ScZrTi in P-6m2 by DFT-r2SCAN -> mean imaginary dielectric constant ε₂ due to interband transitions at wavelengths of 800 to 2500 nm 33
Sr2ScRuO6 in C2/m by DFT-r2SCAN -> formation energy from the elements -2.77 eV per atom
YIr6Ge3Si in P-6m2 by DFT-r2SCAN -> colour parameter L* 75, CIE a* 1, CIELAB b* 2, C* value in CIELAB color space 2
Pb2UO5 in C2/c by r²SCAN shifted to the HSE06 gap -> direct absorption onset at α = 1 μm⁻¹ 3.65 eV, theoretical E_onset − E_g 0.54 eV, direct absorption onset at α = 10 μm⁻¹ 4.08 eV, direct contribution to the absorption coefficient at 589 nm 0.00 per μm, ideal PCE at 0.5 μm absorber thickness (direct transitions only) 1.5 %
Y3MgIr2 in P4/mmm by DFT-r2SCAN -> NN Y–Ir separation 2.92 Å, NN Y–Mg separation 3.35 Å
CoRuRh2 in P4/mmm by DFT-r2SCAN -> formation energy from the elements 0.05 eV per atom
Sc4SiC2S in P-6m2 by DFT-r2SCAN -> mean Sc Bader volume 10.1 Å³, mean Si Bader volume 29.0 Å³, mean C Bader volume 17.8 Å³, mean S Bader volume 22.8 Å³
Ba2IrAgC in P4/mmm by DFT-r2SCAN -> imaginary part of the dielectric constant due to interband transitions at 0.5 eV 1.0, imaginary part of the dielectric constant due to interband transitions at 0.75 eV 2.0, imaginary part of the dielectric constant due to interband transitions at 1 eV 3.8, imaginary part of the dielectric constant due to interband transitions at 1.25 eV 11, imaginary part of the dielectric constant due to interband transitions at 1.5 eV 19, imaginary part of the dielectric constant due to interband transitions at 2 eV 13
RuAsTe in P21 by DFT-r2SCAN -> mean Ru Bader volume 16.6 Å³, mean As Bader volume 19.4 Å³, mean Te Bader volume 23.8 Å³
NaTiF5 in C2/c by DFT-r2SCAN -> hole effective mass at 4° from the normal to the bc plane 6.7 m₀, m_h* along b 8.5 m₀, m_h at 4° to [001] 33 m₀
ordered Rb0.5Li0.5PbCl3 in R3 by r²SCAN+rVV10 -> hole effective mass in the ab plane 0.89 m₀, m_h* along c 0.84 m₀
NiRhCuSb in F-43m by DFT-r2SCAN -> R(450 nm) 40 %, R(550 nm) 38 %, R(633 nm) 43 %, R(650 nm) 47 %
C11H14BCoF4 in Cc by DFT-HSE06 -> theoretical smallest direct gap 4.15 eV, bandgap calculated with spin–orbit coupling (SOC) 4.06 eV
Ta2FeRu5B2 in P4/mbm by DFT-r2SCAN -> DOS(E_F) 0.33 per eV per atom
Ag2ZnAl in P4/mmm by DFT-r2SCAN -> principal component of the electric field gradient at the aluminum site 0.18 ×10²¹ V/m², Al-site field-gradient asymmetry parameter 0.00, abs(C_Q) for Al 0.633 MHz, highest pure quadrupole resonance frequency of aluminum 0.190 MHz
BaAg2PbF8 in I-4 by r²SCAN shifted to the HSE06 gap -> theoretical E_onset − E_g 0.10 eV, direct absorption onset at α = 10 μm⁻¹ 2.79 eV, direct contribution to the absorption coefficient at 589 nm 1.1 per μm, ideal PCE at 0.5 μm absorber thickness (direct transitions only) 19.5 %